First-principles data

Zn at the coincidence interface of Ir(111) with Si-terminated 3C-SiC(111), one solute atom per 0.77 nm², matched at 4:3 surface cells, rotated by 30°, SiC strained by 1.9% and 1.9%; GGA-PBEsol (remark: not checked against measurements; an idealized interface, with no sites tried inside the SiC); segregation energy from a substitutional site in bulk Ir (negative if bound) (most stable site): -0.48 eV
CH2OH* → CHOH* + H* on the Si/Ti-terminated C54-TiSi2(131) surface (lattice parameters a < b < c); RPBE//rev-vdW-DF2 (remark: not checked against measurements); reaction energy (each species adsorbed separately): 0.45 eV
amorphous phase of In-Ga-Zn-O with 1:4:1 cation stoichiometry, O atom (bonded to 1 In and 3 Ga at 1.86 to 2.51 Å), melt-quench model no. 3, without defects; r2SCAN with semicore states (remark: such values missed their lab check; a learned potential made the glass; the sign means little, as η is near 1); quadrupole coupling C_Q of ¹⁷O: 2.60 MHz
atomic oxygen occupying a subsurface interstice of cobalt/silicon-terminated CoSi2(110), oxygen overlayer of 4.9 atoms/nm² (4 per cell), most loosely bound atom at its most stable interstitial site within a depth of 2.15 Å, others left adsorbed; r2SCAN+rVV10 on rescaled rev-vdW-DF2 geometries (remark: the same calculation in rev-vdW-DF2 missed its lab check on pure metals; a whole plane shifted sideways, so it may depend on the slab's size); energy relative to O on the surface: 2.24 eV
dried amorphous SiO2 surface with strained, exposed Si and a free OH density of 1.4 nm⁻², C atom (bonded to 3 H and O; C-O 1.48 Å) of intact adsorbed SiPh(OMe)3, coverage = 0.69/nm2; PBEsol ΔSCF on r2SCAN+rVV10 geometries (remark: not checked against measurements; one small patch, and a learned potential made the glass; the surface is metastable, as it has a lower form; at best metastable, as a reacted form is lower); core-level C 1s binding-energy shift (relative to C bonded to 3 H and O in gaseous SiPh(OMe)3, 1.42 Å from its heavy neighbour): 0.72 eV
hexagonal TaB2 (space group P6/mmm, hexagonal), point defect Mo_Ta; r²SCAN (remark: not checked against measurements; the ideal crystal is unstable in this method); solution energy (against bulk Mo and bulk Ta): 1.19 eV
F2 adsorbed on bare rutile SnO2(110), coverage 0.78 per nm², reacted: split into 2 × F (on Sn), 1 F-F bond opened; ωB97M-V//r2SCAN+rVV10 (remark: not checked against measurements; depends on the slab's thickness); reactive adsorption energy from the gas (negative if exothermic): -4.39 eV
alpha-Al2O3 (space group R-3c, rhombohedral), V_O–Y_Al pair, most stable geometry for each charge state; DD-r2SCAN (remark: not checked against measurements); transition level above valence band (+1/0): 5.52 eV; pressure coefficient of the transition level's height above the valence band (+1/0): 0 meV/GPa; pressure coefficient of the transition level's depth below the conduction band (+1/0): 51 meV/GPa
Mo3Si (space group Pm-3n), Cu migration by the vacancy mechanism, on Mo's site, paired with a vacancy of Mo, rich limits set by the pure elements or spontaneous vacancies, ignoring other compounds; r²SCAN (remark: this method missed its lab check; an upper bound; diffusion in real samples may be far faster); activation energy of diffusion with equilibrium vacancies (Mo-rich): 3.96 eV; activation energy of diffusion with equilibrium vacancies (Si-rich): 3.52 eV
Si(100)-(2×1), with one Cl on each dimer atom, etch step (*Ge)(*Si)SiCl2 + Cl(g) → (*Ge)SiCl3 + *Si• (Cl• breaking the Si-Si back bond; once the site has reacted with 1 Cl2; Ge in place of one of the site's Si neighbours), 1.18 nm² cell; HSE06-D3(BJ)//r2SCAN+rVV10 (remark: not checked against measurements; includes the strain of a crowded layer; other bonds change too; without the halogen atom's spin-orbit coupling); reaction energy (from the separated reactants to the product): -1.99 eV
amorphous phase of In-Ga-Zn-O with 2:1:3 cation stoichiometry, Zn atom (bonded to 4 O; 3.86 Å from the defect) at an O vacancy holding one H (charge +1; as H on metal; the missing O was bonded to 3 In and 1 Zn; nearest metals In at 2.0 Å, In at 2.1 Å, Zn at 2.5 Å, In at 2.6 Å and Zn at 3.2 Å); HSE06 on r2SCAN geometries (remark: such values missed their lab check; a learned potential made the glass); quadrupole coupling C_Q of ⁶⁷Zn: 23.0 MHz
intermediate in the aqueous cleavage of the Ge-O bond of Ge(OH)3-OH by acid hydrolysis with H3O⁺, 3 further explicit waters, etchant at 1 mol/L, associative path; at this point: adduct; B3LYP-D4/C-PCM; Ge-O distance (bond to the leaving group): 2.039 Å
beta-Si3N4, H_i–Si_N pair, N site type: 3 × Si at mean 1.74 Å, spin polarization 0 μB at q = +2 and 1 μB at q = +1, metastable minimum used for q = +2; r²SCAN (remark: one charge is never the lowest (negative U); the pair isn't bound at some charges; such energies were too low in their lab check); vertical emission energy if radiative (electron capture at charge +2): 2.54 eV; vertical photoionization energy (hole release from charge +2): 2.45 eV
triclinic ordered GeSe0.25S0.75 (space group P-1, triclinic), point defect Na_Ge, alloy with ordered site occupancy, 2i crystallographic site with 3 adjacent sulfur atoms, 2.44 Å away on average; HSE; distance from the Na atom to its nearest neighbour, S (charge -1): 2.75 Å; displacement of the Na atom from the lattice site (charge -1): 0.26 Å
AlP (F-43m) with a substitutional germanium concentration of 1.5×10²¹ cm⁻³ (6.25% of the phosphorus sublattice), neutral dopants on a regular lattice, r2SCAN cell of the dopant-free crystal, SOC off; HSE06 on r2SCAN geometries (remark: not checked against measurements; its carriers are neither clearly free nor bound; the valence band edge is ill-defined); computed mean energy of the Ge p level in the gap (above the valence band edge): 0.08 eV; computed bottom of the Ge p level in the gap (above the valence band edge): -0.13 eV; computed top of the Ge p level in the gap (above the valence band edge): 0.27 eV; filling of the Ge p level in the gap: 84 %; share on Ge of the Ge p level in the gap: 32 %
Ge(100)-p(2×2) (clean, buckled dimers), band of the symmetric N-C stretch of CH3 bonded to N (one mode per cell) at the reacting site after the step SiMe3(NMe2) → SiMe3* + NMe2*, simulation cell of 1.3 nm²; rev-vdW-DF2 (remark: the product may have lower forms); harmonic wavenumber: 929 cm-1